Calculated properties

compound, theory, remark, E_diss at 0 K [eV]
gas-phase dissociation of the weakly bound complex SiF2(NH3)⁻ into SiF(NH3) and F⁻, ωB97M-V//ωB97X-D3(BJ), not checked against measurements; the ion is at best metastable; a dipole-bound anion wouldn't show in this basis, 3.05
gas-phase dissociation AlMe(OH2)⁺ → AlMe⁺ + H2O, ωB97M-V//ωB97X-D3(BJ), not checked against measurements, 1.43